Crystal  System  Theory  Perpendicular height of rhodium measured from the outermost atoms of the clean surface [Å]  off-site displacement of Rh [Å]  Shortest Rh–Si distance [Å]  Shortest Rh–Zr distance [Å]  Bader net atomic charge Q(Rh) [e]  Maximal displacement magnitude among host atoms [Å]
one Rh-for-Si substitution 5.3 Å deep in ZrSi<sub>2</sub>(021) with Si termination  axes c < a < b, Rh relaxes off the site  rev-vdW-DF2  -3.37  1.93  2.26  2.89  -1.67  0.32